DFT results

We ran r2SCAN+rVV10 on one Ar atom in C$_{96}$H$_{54}$ model of a-C:H at 36 at% H (at the TS in the bottleneck ring (24 C) of one supercell, centered 1.72 Å from the nearest atom of the undistorted network, nearest contact 2.09 Å (Ar–H)) (remark: the glass is a bond-switching model) and found that its highest harmonic frequency of the guest (host atoms fixed) is 300 1/cm and its 2nd highest guest harmonic frequency in the frozen-host approximation is 90 1/cm.

When one H2 molecule in hydrogenated amorphous silicon carbonitride (SiCN:H) with 39% H (modelled as Si36N22C28H54) (at one cell's lowest site, centred 2.59 Å from the nearest atom of the undisturbed glass, closest contact H to H 2.61 Å, at rest) is calculated with r2SCAN+rVV10 (remark: the glass is a bond-switching model), the highest harmonic frequency of the guest (host atoms fixed) is 4310 1/cm, the 2nd highest guest harmonic frequency in the frozen-host approximation is 330 1/cm, the 3rd highest harmonic vibrational wavenumber of the guest in the rigid glass is 270 1/cm, the 4th highest guest harmonic frequency in the frozen-host approximation is 190 1/cm, the 5th highest guest harmonic frequency in the frozen-host approximation is 140 1/cm and the 6th highest guest harmonic frequency in the frozen-host approximation is 140 1/cm.

We ran r2SCAN+rVV10 on one He atom in Si$_{4}$O$_{5}$N$_{2}$ glass (transition state for passage through the bottleneck of one cell (ring of 6 Si, 3 N and 3 O), centred 2.04 Å from the nearest atom of the undeformed glass, tightest contact He to O at 2.27 Å) (remark: a learned potential made the glass) and found that its highest harmonic frequency of the guest (host atoms fixed) is 500 1/cm and its 2nd highest guest harmonic frequency in the frozen-host approximation is 250 1/cm.

When one NH3 molecule in amorphous SiOCN network in which 11% of the atoms are hydrogen (simulation cell Si$_{40}$O$_{40}$N$_{18}$C$_{10}$H$_{14}$) (most favorable site in one cell, center to nearest glass atom 2.18 Å before insertion, shortest contact after insertion 2.12 Å for N–H, no thermal motion) is calculated with r2SCAN+rVV10 (remark: the glass is a bond-switching model), the highest harmonic frequency of the guest (host atoms fixed) is 3520 1/cm, the 2nd highest guest harmonic frequency in the frozen-host approximation is 3520 1/cm, the 3rd highest harmonic vibrational wavenumber of the guest in the rigid glass is 3410 1/cm, the 4th highest guest harmonic frequency in the frozen-host approximation is 1650 1/cm, the 5th highest guest harmonic frequency in the frozen-host approximation is 1640 1/cm and the 6th highest guest harmonic frequency in the frozen-host approximation is 1140 1/cm.

When one Kr atom in organosilicate glass (SiCOH) with CH2 as a quarter of its bridges (modelled as Si32C16O48H32) (at one cell's bottleneck, in a ring of 11 Si, 3 C and 8 O atoms, centred 0.95 Å from the nearest atom of the undisturbed glass, closest contact Kr to H 2.43 Å, at the transition state) is calculated with r2SCAN+rVV10 (remark: the glass is a bond-switching model), the highest harmonic frequency of the guest (host atoms fixed) is 160 1/cm and the 2nd highest guest harmonic frequency in the frozen-host approximation is 130 1/cm.

We ran r2SCAN+rVV10 on one Cl2 molecule in porous organosilica glass (SiCOH) with Me/Si = 2/3 (simulation cell: Si$_{27}$C$_{18}$O$_{45}$H$_{54}$) (most favorable site in one cell, center to nearest glass atom 2.83 Å before insertion, shortest contact after insertion 2.86 Å for Cl–O, no thermal motion) (remark: the glass is a bond-switching model; for the intact gas, which may also react with the glass) and found that its highest harmonic frequency of the guest (host atoms fixed) is 520 1/cm, its 2nd highest guest harmonic frequency in the frozen-host approximation is 90 1/cm, its 3rd highest harmonic vibrational wavenumber of the guest in the rigid glass is 80 1/cm, its 4th highest guest harmonic frequency in the frozen-host approximation is 50 1/cm, its 5th highest guest harmonic frequency in the frozen-host approximation is 50 1/cm and its 6th highest guest harmonic frequency in the frozen-host approximation is 30 1/cm.

When one H2 molecule in BPSG with an atomic ratio B:P:Si = 3:2:14 (modeled as Si$_{28}$B$_{6}$P$_{4}$O$_{75}$) (most favorable site in one cell, center to nearest glass atom 3.06 Å before insertion, shortest contact after insertion 2.73 Å for H–O, no thermal motion) is calculated with r2SCAN+rVV10 (remark: the glass is a bond-switching model), the highest harmonic frequency of the guest (host atoms fixed) is 4340 1/cm, the 2nd highest guest harmonic frequency in the frozen-host approximation is 330 1/cm, the 3rd highest harmonic vibrational wavenumber of the guest in the rigid glass is 230 1/cm, the 4th highest guest harmonic frequency in the frozen-host approximation is 210 1/cm and the 5th highest guest harmonic frequency in the frozen-host approximation is 190 1/cm.

We ran r2SCAN+rVV10 on one H2 molecule in low-density amorphous SiO$_{2}$ (most favorable site in one cell, center to nearest glass atom 3.11 Å before insertion, shortest contact after insertion 2.77 Å for H–O, no thermal motion) (remark: the glass is a bond-switching model) and found that its highest harmonic frequency of the guest (host atoms fixed) is 4360 1/cm, its 2nd highest guest harmonic frequency in the frozen-host approximation is 230 1/cm, its 3rd highest harmonic vibrational wavenumber of the guest in the rigid glass is 210 1/cm and its 4th highest guest harmonic frequency in the frozen-host approximation is 170 1/cm.

We ran r2SCAN+rVV10 on one triplet O2 molecule in amorphous SiBCN network in which 8% of the atoms are hydrogen (simulation cell Si$_{28}$B$_{24}$N$_{54}$C$_{8}$H$_{10}$) (most favorable site in one cell, center to nearest glass atom 2.52 Å before insertion, shortest contact after insertion 2.30 Å for O–H, no thermal motion) (remark: the glass is a bond-switching model; the search can miss sites where the gas takes an electron or reacts) and found that its highest harmonic frequency of the guest (host atoms fixed) is 1570 1/cm, its 2nd highest guest harmonic frequency in the frozen-host approximation is 140 1/cm, its 3rd highest harmonic vibrational wavenumber of the guest in the rigid glass is 120 1/cm, its 4th highest guest harmonic frequency in the frozen-host approximation is 110 1/cm, its 5th highest guest harmonic frequency in the frozen-host approximation is 50 1/cm and its 6th highest guest harmonic frequency in the frozen-host approximation is 50 1/cm.

When one NH3 molecule in hydrogen-free silicon oxycarbide glass with 9 atomic percent carbon (simulated as Si$_{42}$C$_{10}$O$_{64}$) (saddle point at a single cell's diffusion bottleneck, in an Si9O9 ring, centered 2.39 Å from the closest atom of the guest-free glass, closest contact d(H–O) = 2.17 Å) is calculated with r2SCAN+rVV10 (remark: the glass is a bond-switching model; for the intact gas, which may also react with the glass), the highest harmonic frequency of the guest (host atoms fixed) is 3580 1/cm, the 2nd highest guest harmonic frequency in the frozen-host approximation is 3560 1/cm, the 3rd highest harmonic vibrational wavenumber of the guest in the rigid glass is 3450 1/cm, the 4th highest guest harmonic frequency in the frozen-host approximation is 1650 1/cm, the 5th highest guest harmonic frequency in the frozen-host approximation is 1640 1/cm and the 6th highest guest harmonic frequency in the frozen-host approximation is 1180 1/cm.

We ran r2SCAN+rVV10 on one CO molecule in phosphosilicate glass with one P to eight Si (modelled as Si32P4O74) (at one cell's lowest site, centred 3.05 Å from the nearest atom of the undisturbed glass, closest contact O to O 3.08 Å, at rest) (remark: the glass is a bond-switching model) and found that its highest harmonic frequency of the guest (host atoms fixed) is 2190 1/cm, its 2nd highest guest harmonic frequency in the frozen-host approximation is 120 1/cm, its 3rd highest harmonic vibrational wavenumber of the guest in the rigid glass is 110 1/cm, its 4th highest guest harmonic frequency in the frozen-host approximation is 90 1/cm, its 5th highest guest harmonic frequency in the frozen-host approximation is 70 1/cm and its 6th highest guest harmonic frequency in the frozen-host approximation is 30 1/cm.

When one CO2 molecule in hydrogenated amorphous silicon carbide (SiC:H) with 42% H (modelled as Si40C44H60) (at one cell's bottleneck, centred 1.73 Å from the nearest atom of the undisturbed glass, closest contact O to H 2.02 Å, at the transition state) is calculated with r2SCAN+rVV10 (remark: the glass is a bond-switching model; for the intact gas, which may also react with the glass), the highest harmonic frequency of the guest (host atoms fixed) is 2400 1/cm, the 2nd highest guest harmonic frequency in the frozen-host approximation is 1350 1/cm, the 3rd highest harmonic vibrational wavenumber of the guest in the rigid glass is 580 1/cm, the 4th highest guest harmonic frequency in the frozen-host approximation is 540 1/cm, the 5th highest guest harmonic frequency in the frozen-host approximation is 290 1/cm and the 6th highest guest harmonic frequency in the frozen-host approximation is 240 1/cm.